* Bi2 O6 S1(001) surface (space group C2/c), d_slab = 15.6 Å: MACE-MPA-0 (machine-learned potential) surface energy σ 0.44 J/m^2
* La5 Si1 Te4(001) surface (space group I4/m), d_slab = 12.7 Å: hybrid DFT (HSE06) (remark: doubtful: it includes the strain energy of another functional's geometry) surface energy σ 0.44 J/m^2
* As1 Au2 Rb1 S4(001) surface (space group I222), d_slab = 8.6 Å: GAM surface energy σ 0.12 J/m^2
* ordered Hf1.5Zr0.5CN(010) surface (space group C2/m), d_slab = 8.1 Å: DFT (r2SCAN) surface energy σ 3.33 J/m^2
* Al4 N3 P1(11-20) surface (space group P3m1), d_slab = 8.2 Å: DFT (r2SCAN) surface energy σ 1.01 J/m^2
* Cu8Si (space group I4/mmm), (101) surface, 13.1 Å film: DFT (PBEsol) surface energy σ 1.81 J/m^2
* Ag3 Sn4(001) surface (space group C2/m), d_slab = 11.1 Å: HSE12s (remark: doubtful: it includes the strain energy of another functional's geometry) surface energy σ 0.58 J/m^2
* C5 Ta2 V1 W2(110) surface (space group I4/mmm), d_slab = 4.4 Å: hybrid DFT (HSE06) (remark: doubtful: it includes the strain energy of another functional's geometry) surface energy σ 1.51 J/m^2
* Bi2 O6 Se1(110) surface (space group Ccce), d_slab = 5.3 Å: HISS+SOC (remark: doubtful: it includes the strain energy of another functional's geometry) surface energy σ 0.06 J/m^2
* Sr2CaO3 (space group P-3m1), (10-10) surface, 12.3 Å film: DFT (r2SCAN) surface energy σ 1.70 J/m^2
* SrGaSi (space group P-6m2), (11-20) surface, 22.9 Å film: DFT (PBEsol) surface energy σ 0.89 J/m^2
* O1 Sr1 Te1 Zn1(100) surface (space group Cmc21), d_slab = 4.2 Å: DFT (r2SCAN) surface energy σ 0.53 J/m^2
* Po1 Y1(001) surface (space group Fm-3m), d_slab = 6.2 Å: DFT (r2SCAN) surface energy σ 0.13 J/m^2
* Se2 Y3(10-11) surface (space group R-3c), d_slab = 8.5 Å: hybrid DFT (HSE06) (remark: doubtful: it includes the strain energy of another functional's geometry) surface energy σ 0.85 J/m^2
* Bi1 Ge1 Li1 Te3(11-20) surface (space group P3m1), d_slab = 4.3 Å: LAK (remark: doubtful: it includes the strain energy of another functional's geometry) surface energy σ 0.11 J/m^2
* Al1 Ba1 Cu1 Si2(100) surface (space group I-4m2), d_slab = 6.5 Å: DFT (LDA) (remark: doubtful: it includes the strain energy of another functional's geometry) surface energy σ 0.99 J/m^2
* Mg1 Na2 Se4 Sn1(100) surface (space group I-4), d_slab = 10.3 Å: DFT (r2SCAN) (remark: doubtful: the cells may differ in a second way, such as a distortion that only some of them made, so their differences needn't come from the stated change) surface energy σ 0.40 J/m^2
* Sc5PS4 (space group Immm), (001) surface, 9.1 Å film: HISS (remark: doubtful: it includes the strain energy of another functional's geometry) surface energy σ 1.18 J/m^2
* Ca2 Cl2 Cu1 O2(100) surface (space group I4/mmm), d_slab = 7.6 Å: HSEsol (remark: doubtful: it includes the strain energy of another functional's geometry) surface energy σ 0.80 J/m^2
* Mo1 Nb1 O4(100) surface (space group I-4m2), d_slab = 7.9 Å: DFT (PBEsol) surface energy σ 1.27 J/m^2
* ZrTa2NbN4 (space group P-6m2), (11-20) surface, 6.0 Å film: hybrid DFT (HSE06) (remark: doubtful: it includes the strain energy of another functional's geometry) surface energy σ 2.64 J/m^2
* SrMgIn3 (space group I-4m2), (100) surface, 9.3 Å film: HISS (remark: doubtful: it includes the strain energy of another functional's geometry) surface energy σ 0.75 J/m^2
* Al2 C1 Ta3(001) surface (space group P4132), d_slab = 3.5 Å: hybrid DFT (HSE06) (remark: doubtful: it includes the strain energy of another functional's geometry) surface energy σ 3.08 J/m^2
* ordered Ga0.2Al0.8As0.6Sb0.4(100) surface (space group I-4m2), d_slab = 8.3 Å: DFT (PBEsol) surface energy σ 0.67 J/m^2
* Mg1 Pb1 Se3 Sn1(11-20) surface (space group P3m1), d_slab = 10.3 Å: hybrid DFT (HSE06) surface energy σ 0.34 J/m^2
* As1 B5 P2 Sb2(100) surface (space group C2), d_slab = 7.7 Å: HISS (remark: doubtful: it includes the strain energy of another functional's geometry) surface energy σ 2.13 J/m^2
* In1 Pt3(0001) surface (space group P63/mmc), d_slab = 11.5 Å: DFT (PBEsol) surface energy σ 1.55 J/m^2
* Mg5 Pd1 Rh4(110) surface (space group P4/mmm), d_slab = 4.4 Å: MS1 (remark: doubtful: it includes the strain energy of another functional's geometry) surface energy σ 1.59 J/m^2
* Rb1 Sb1 Sr1(100) surface (space group P4/nmm), d_slab = 8.4 Å: DFT (LDA) (remark: doubtful: it includes the strain energy of another functional's geometry) surface energy σ 0.43 J/m^2
* MoGaO4 (space group I41md), (110) surface, 4.6 Å film: DFT (r2SCAN) surface energy σ 1.11 J/m^2
* V2CrMn (space group Fm-3m), (110) surface, 8.1 Å film: PET-OMat-S (machine-learned potential) surface energy σ 2.95 J/m^2
* Cd3Hg2Se5 (space group R3m), (11-20) surface, 8.6 Å film: DFT (PBEsol) surface energy σ 0.27 J/m^2